V₂Cr₃ (I4/mmm), Ta substituting for vanadium, 1-in-10 replacement by rev-vdW-DF2 => electronic DOS in a window of about ±0.4 eV centered on the Fermi energy 0.786 states/eV per atom
Ca₂ZnO₃ (Cmc2₁) by HSE12s => calculated minimum direct band gap 4.445 eV
ordered TiBr₀.₅I₂.₅ (Amm2), S substituting for I (site 2 of 3), 1-in-20 replacement by r2SCAN+D3(BJ) (remark: doubtful: the cells may differ in a second way, such as a distortion that only some of them made, so their differences needn't come from the stated change) => substitution energy E_sub -0.4 eV
CuInGe₂O₆ (R3), Cd substituting for Cu, 1-in-4 replacement by r2SCAN => electronic DOS in a window of about ±0.4 eV centered on the Fermi energy 0.060 states/eV per atom
TaSb (P2₁3) by PBEsol => Voigt-Reuss-Hill Poisson ratio ν_VRH 0.302, vL (polycrystal) 4.459 km s⁻¹, transverse elastic wave velocity in the polycrystal 2.373 km s⁻¹, Debye characteristic temperature from elastic data 293.4 K
Co₃NiCu₂ (Pm) by PBEsol => vL (polycrystal) 5.898 km s⁻¹, transverse elastic wave velocity in the polycrystal 3.067 km s⁻¹, Debye characteristic temperature from elastic data 463.1 K
Al₆P₅Sb (100) surface (C2), film 17.7 angstroms in thickness by PBEsol+D3(BJ) => IP 5.3 eV
Sc5SbSe5 (C2/m), (100) surface, 17.3 Å film by r2SCAN+SOC => electronic DOS in a window of about ±0.2 eV centered on the Fermi energy 0.407 states/eV per atom
LaY₃O₆ (R3) by revPBE0 => calculated width of the largest electronic gap close to EF 6.581 eV, calculated occupied-unoccupied gap 6.581 eV
hexagonal YGaO₃ (P6₃cm), P substituting for O (site 3 of 4), 1-in-18 replacement by GW (G₀W₀@r2SCAN) => calculated width of the largest electronic gap close to EF 2.020 eV, calculated occupied-unoccupied gap 2.020 eV
Zr3In (I4/mmm), neutral Zr vacancy (site 2 of 2), 36-atom cell, Zr-rich by PET-OMAD-S (machine-learned potential) => ΔEf 2.1 eV
CoRhAs₂ (Pmn2₁) by HSE06 => electronic DOS in a window of about ±0.4 eV centered on the Fermi energy 0.360 states/eV per atom
zinc monoselenide (ZnSe) (R3m), (112̄0) surface plane, film 8.0 angstroms in thickness by HISS => calculated energy gap 3.4 eV; vs lab value: bulk ZnSe (cubic, F-43m): band gap 2.67 eV (300 K)
Cd₄Al₃GaAs₄S₄ (R3m) by SevenNet-0 (machine-learned potential) => incompressibility 55 GPa
Mg₄VN₄ (P4̄3m), C substituting for N, 12.5% C substitution by PBEsol => electronic DOS in a window of about ±0.4 eV centered on the Fermi energy 0.261 states/eV per atom, spin polarization ratio near the Fermi energy 56.62 %, total spin moment ms of the cell 1 μ_B, maximum spin magnetic moment on a single atom 0.883 μ_B
PdPtAuZn (I4/mmm) by SG4 => electronic DOS in a window of about ±0.4 eV centered on the Fermi energy 0.391 states/eV per atom
AuSnSb (P213), S substituting for Sb, 1 in 8 by r2SCAN => cell length a 6.663 Å, average distance from the dopant site to its 4 nearest neighbors 2.697 Å, volume change per atom -1.137 %
Co₃Ni₂ (112̄0) surface (R3̄m), film 4.9 angstroms in thickness by PBEsol => work function Φ 4.5 eV
K₅CoSeO₂ (P4/mmm), neutral vacant Co site, 36-atom supercell by r2SCAN => total spin moment ms of the cell 7 μ_B, maximum spin magnetic moment on a single atom 1.958 μ_B
barium copper sulfide fluoride (BaCuSF), (100) surface slab, about 8 Å thick, with hydrogen in place of the outermost fluorine by N12-SX => IP 4.1 eV
SrZnSb₂ (I4/mmm), neutral Zn-on-Sb antisite defect (8-fold site), 40-atom supercell, referenced to the pure elements by optB88-vdW (remark: doubtful: it includes the strain energy of another functional's geometry) => ΔEf 0.5 eV
Fe₂Pt₃Al (Cmmm), neutral vacant Al site, 36-atom supercell, referenced to the pure elements by r2SCAN (remark: doubtful: it includes the strain energy of another functional's geometry) => ΔEf 1.8 eV
NiAs-type PtSn, Y substituting for Pt, 1-in-16 replacement by HSE06 (remark: doubtful) => substitution energy E_sub 1.7 eV
MgZrTiO₅ (Cm) by HSE06 => calculated width of the largest electronic gap close to EF 4.714 eV, calculated occupied-unoccupied gap 4.714 eV